Computed values

wz-GaN with a cation-site B concentration of 4.17%, (0001) film, -2% biaxial strain, one Ga46B2N48 SQS / DFT (LDA) (remark: the same calculation in r2SCAN+rVV10 missed its lab check) / high-frequency dielectric constant perpendicular to the c axis: 5.49 / ε_∞,∥: 5.85
wurtzite GaN with La on 8.33% of the cation sites, (0001) film at -3% biaxial strain, one quasi-random Ga44La4N48 cell / DFT (r2SCAN) (remark: the same calculation in r2SCAN+rVV10 missed its lab check) / high-frequency dielectric constant perpendicular to the c axis: 5.63 / ε_∞,∥: 6.02
wurtzite-structure ZnO containing 25 at.% lithium and 25 at.% boron relative to total cations, stress-free, Zn24Li12B12O48 SQS supercell, one configuration / r2SCAN+rVV10 (remark: this method missed its lab check) / high-frequency dielectric constant perpendicular to the c axis: 3.37 / ε_∞,∥: 3.41
wurtzite Al0.75Sc0.25N with Zn on 4.17% of the cation sites and O on 4.17% of the anion sites, stress-free, Al34Sc12Zn2N46O2 SQS supercell, one configuration / DFT (LDA) (remark: the same calculation in r2SCAN+rVV10 missed its lab check) / high-frequency dielectric constant perpendicular to the c axis: 5.15 / ε_∞,∥: 5.39
wz-GaN with a cation-site Lu concentration of 8.33%, (0001) film, +3% biaxial strain, one Ga44Lu4N48 SQS / DFT (r2SCAN) (remark: the same calculation in r2SCAN+rVV10 missed its lab check) / high-frequency dielectric constant perpendicular to the c axis: 5.77 / ε_∞,∥: 5.75
wz-GaN with a cation-site B concentration of 2.08%, stress-free, Ga47BN48 SQS supercell, one configuration / DFT (LDA) (remark: the same calculation in r2SCAN+rVV10 missed its lab check) / high-frequency dielectric constant perpendicular to the c axis: 5.64 / ε_∞,∥: 5.82
wz-GaN with a cation-site La concentration of 33.3%, (0001) film, -2% biaxial strain, one Ga32La16N48 SQS / DFT (LDA) (remark: the same calculation in r2SCAN+rVV10 missed its lab check) / high-frequency dielectric constant perpendicular to the c axis: 7.54 / ε_∞,∥: 7.65
wurtzite-structure AlN containing 12.5 at.% zinc and 12.5 at.% germanium relative to total cations, stress-free, Al36Zn6Ge6N48 SQS supercell, one configuration / DFT (r2SCAN) (remark: the same calculation in r2SCAN+rVV10 missed its lab check) / high-frequency dielectric constant perpendicular to the c axis: 4.55 / ε_∞,∥: 4.76
wurtzite-structure ZnO containing 8.33 at.% sodium and 8.33 at.% gallium relative to total cations, stress-free, Zn40Na4Ga4O48 SQS supercell, one configuration / DFT (LDA) (remark: the same calculation in r2SCAN+rVV10 missed its lab check) / high-frequency dielectric constant perpendicular to the c axis: 4.92 / ε_∞,∥: 4.92
wurtzite Al0.67Sc0.33N with Ti on 4.17% of the cation sites and C on 4.17% of the anion sites, stress-free, Al30Sc16Ti2C2N46 SQS supercell, one configuration / DFT (PBEsol) (remark: the same calculation in r2SCAN+rVV10 missed its lab check) / high-frequency dielectric constant perpendicular to the c axis: 5.74 / ε_∞,∥: 6.10
wurtzite GaN, (0001) film at +3% biaxial strain / DFT (PBEsol) (remark: the same calculation in r2SCAN+rVV10 missed its lab check) / high-frequency dielectric constant perpendicular to the c axis: 6.19 / ε_∞,∥: 6.15
wurtzite Al0.75Sc0.25N with Zr on 6.25% of the cation sites and compensating vacancies on 2.08% of the cation sites, (0001) film at +1% biaxial strain, one quasi-random Al32Sc12Zr3N48 cell / DFT (r2SCAN) (remark: the same calculation in r2SCAN+rVV10 missed its lab check) / high-frequency dielectric constant perpendicular to the c axis: 5.04 / ε_∞,∥: 5.33
wurtzite Al0.75Sc0.25N with La on 16.7% of the cation sites, (0001) film at -1% biaxial strain, one quasi-random Al28Sc12La8N48 cell / r2SCAN+rVV10 (remark: this method missed its lab check) / high-frequency dielectric constant perpendicular to the c axis: 5.70 / ε_∞,∥: 5.80
wurtzite-type AlN with indium on 8.33% of the cation sites, filling adjoining basal planes sequentially, supercell of Al44In4N48, σ_ij = 0 for all components / hybrid DFT (HSE06) (remark: the same calculation in r2SCAN+rVV10 missed its lab check) / high-frequency dielectric constant perpendicular to the c axis: 4.29 / ε_∞,∥: 4.48
wz-Al0.67Sc0.33N with a cation-site Y concentration of 8.33%, (0001) film, 0% biaxial strain, one Al28Sc16Y4N48 SQS / DFT (LDA) (remark: the same calculation in r2SCAN+rVV10 missed its lab check) / high-frequency dielectric constant perpendicular to the c axis: 5.66 / ε_∞,∥: 5.90
nonstoichiometric wurtzite-type Zn0.67Mg0.33O in which 6.25% of the oxygen positions are left empty and uncompensated, stress-free, Zn32Mg16O45 SQS supercell, one configuration / hybrid DFT (HSE06) (remark: the same calculation in r2SCAN+rVV10 missed its lab check) / high-frequency dielectric constant perpendicular to the c axis: 3.68 / ε_∞,∥: 3.78
wz-Al0.67Sc0.33N with a cation-site La concentration of 8.33%, (0001) film, -1% biaxial strain, one Al28Sc16La4N48 SQS / DFT (PBEsol) (remark: the same calculation in r2SCAN+rVV10 missed its lab check) / high-frequency dielectric constant perpendicular to the c axis: 5.98 / ε_∞,∥: 6.13
wurtzite-structure AlN containing 8.33 at.% zinc and 4.17 at.% vanadium relative to total cations, stress-free, Al42Zn4V2N48 SQS supercell, one configuration / r2SCAN+rVV10 (remark: this method missed its lab check) / high-frequency dielectric constant perpendicular to the c axis: 4.67 / ε_∞,∥: 4.88
wurtzite-structure ZnO containing 8.33 at.% sodium and 8.33 at.% yttrium relative to total cations, stress-free, Zn40Na4Y4O48 SQS supercell, one configuration / hybrid DFT (HSE06) (remark: the same calculation in r2SCAN+rVV10 missed its lab check) / high-frequency dielectric constant perpendicular to the c axis: 3.60 / ε_∞,∥: 3.64
wurtzite GaN with Er on 41.7% of the cation sites, stress-free, one quasi-random Ga28Er20N48 cell / DFT (LDA) (remark: the same calculation in r2SCAN+rVV10 missed its lab check) / high-frequency dielectric constant perpendicular to the c axis: 6.50 / ε_∞,∥: 6.60
wurtzite-structure GaN containing 25 at.% calcium and 25 at.% hafnium relative to total cations, stress-free, Ga24Ca12Hf12N48 SQS supercell, one configuration / hybrid DFT (HSE06) (remark: the same calculation in r2SCAN+rVV10 missed its lab check) / high-frequency dielectric constant perpendicular to the c axis: 5.34 / ε_∞,∥: 5.48
wurtzite ZnO with Mg on 16.7% of the cation sites, (0001) film at +3% biaxial strain, one quasi-random Zn40Mg8O48 cell / DFT (r2SCAN) (remark: the same calculation in r2SCAN+rVV10 missed its lab check) / high-frequency dielectric constant perpendicular to the c axis: 4.00 / ε_∞,∥: 4.00
wurtzite GaN with Sc on 8.33% of the cation sites, (0001) film at -2% biaxial strain, one quasi-random Ga44Sc4N48 cell / DFT (LDA) (remark: the same calculation in r2SCAN+rVV10 missed its lab check) / high-frequency dielectric constant perpendicular to the c axis: 5.67 / ε_∞,∥: 5.98
wurtzite-structure GaN containing 8.33 at.% zinc and 8.33 at.% zirconium relative to total cations, (0001) film, -2% biaxial strain, one Ga40Zn4Zr4N48 SQS / DFT (PBEsol) (remark: the same calculation in r2SCAN+rVV10 missed its lab check) / high-frequency dielectric constant perpendicular to the c axis: 6.17 / ε_∞,∥: 6.56
wurtzite-structure GaN containing 12.5 at.% lithium and 25 at.% hafnium relative to total cations, stress-free, Ga30Hf12Li6N48 SQS supercell, one configuration / DFT (LDA) (remark: the same calculation in r2SCAN+rVV10 missed its lab check) / high-frequency dielectric constant perpendicular to the c axis: 6.21 / ε_∞,∥: 6.58
wurtzite-structure GaN containing 4.17 at.% calcium and 2.08 at.% tantalum relative to total cations, stress-free, Ga45Ca2TaN48 SQS supercell, one configuration / hybrid DFT (HSE06) (remark: the same calculation in r2SCAN+rVV10 missed its lab check) / high-frequency dielectric constant perpendicular to the c axis: 5.17 / ε_∞,∥: 5.32
wurtzite AlN with Mg on 8.33% of the cation sites and O on 8.33% of the anion sites, stress-free, Al44Mg4N44O4 SQS supercell, one configuration / hybrid DFT (HSE06) (remark: the same calculation in r2SCAN+rVV10 missed its lab check) / high-frequency dielectric constant perpendicular to the c axis: 4.02 / ε_∞,∥: 4.19
wurtzite-structure GaN containing 16.7 at.% magnesium and 16.7 at.% titanium relative to total cations, (0001) film, 0% biaxial strain, one Ga32Mg8Ti8N48 SQS / DFT (r2SCAN) (remark: the same calculation in r2SCAN+rVV10 missed its lab check) / high-frequency dielectric constant perpendicular to the c axis: 5.77 / ε_∞,∥: 6.00
wurtzite AlN, (0001) film at +2% biaxial strain / DFT (r2SCAN) (remark: the same calculation in r2SCAN+rVV10 missed its lab check) / high-frequency dielectric constant perpendicular to the c axis: 4.24 / ε_∞,∥: 4.39
Sc-doped wurtzite GaN with Sc on 41.7% of cation sites, confined to alternate (0001) planes, supercell of Ga28Sc20N48, σ_ij = 0 for all components / DFT (r2SCAN) (remark: the same calculation in r2SCAN+rVV10 missed its lab check) / high-frequency dielectric constant perpendicular to the c axis: 5.98 / ε_∞,∥: 5.87
wz-AlN with a cation-site Lu concentration of 16.7%, (0001) film, +1% biaxial strain, one Al40Lu8N48 SQS / DFT (LDA) (remark: the same calculation in r2SCAN+rVV10 missed its lab check) / high-frequency dielectric constant perpendicular to the c axis: 4.98 / ε_∞,∥: 5.19
wurtzite-structure Al0.67Sc0.33N containing 8.33 at.% magnesium and 8.33 at.% titanium relative to total cations, stress-free, Al24Sc16Ti4Mg4N48 SQS supercell, one configuration / r2SCAN+rVV10 (remark: this method missed its lab check) / high-frequency dielectric constant perpendicular to the c axis: 5.33 / ε_∞,∥: 5.71